Simulation summary

When a (10-11)-oriented GaHf4N2 surface (P6_3/mmc, No. 194) is calculated with r2SCAN, the work function Φ is 3.81 eV.
When CdIrY4 (F-43m, No. 216) is calculated with r2SCAN, the net magnetization is 0.00 μB/atom.
When Ag2AlGaO4 (C2/m, No. 12) (temperature: 300) is calculated with Boltzmann equation in r2SCAN, the directionally averaged lattice thermal conductivity κL at 300 K from the r2SCAN phonon BTE is 24.18 W/(m K), the lattice thermal conductivity along the least conductive direction at 300 K (r2SCAN) is 17.52 W/(m K), the ratio of the largest to the smallest principal lattice thermal conductivity at 300 K calculated with r2SCAN is 1.82, the mean relative phonon linewidth at 300 K (r2SCAN) is 1.2 % and the fractional contribution of intermode tunnelling to κph at T = 300 K from the phonon Boltzmann equation in r2SCAN is 1.17 %.
When Ta7Mo (Cmmm) is calculated with r2SCAN+rVV10, the intermediate principal plasma energy normalized to the largest is 0.97, the fraction of incident solar radiation absorbed by a flat surface is 34 %, the visible light transmission (VLT) at 10 nm film thickness is 33 %, the −ε′/ε″ (1064 nm) is 2.63, the reflectivity at 1064 nm is 90 % and the reflectivity difference ΔR between polarisations at λ = 1064 nm is 2 points.
We ran r2SCAN on cubic Laves phase CaNi2 and found that its formation energy from the elements is -0.12 eV per atom.
We ran r2SCAN on alpha-germanium(IV) nitride and found that its formation energy from the elements is -0.16 eV per atom. When Ge3N4 (phase not stated) is measured, the formation enthalpy is -63 kJ/mol.
When Ba2Cu2LaNbO8 (I4/mcm, No. 140) is calculated with PBE0, the formation energy from the elements is -2.47 eV per atom.
When Ag3Hf (P4/mmm, No. 123) is calculated with r2SCAN+D4, the K0 is 111 GPa.
We ran r2SCAN on Sc3P2Te (Immm) and found that its volume per atom is 20.9 Å³/atom.
When the (001) surface of Hf4Se (I-42d) is calculated with r2SCAN, the work function Φ is 3.37 eV.
We ran r2SCAN+U on LiMnO4Ti (P4_322, No. 95) and found that its maximum magnetic moment on an individual atom is 3.33 μB, its saturation magnetization is 0.00 T and its E(lowest non-FM order) − E(FM) is -14 meV per magnetic atom.
When Ag3Pm5 (P4/mmm, No. 123) is calculated with r2SCAN (remark: 4f moments left out), the net magnetization is 0.00 μB/atom.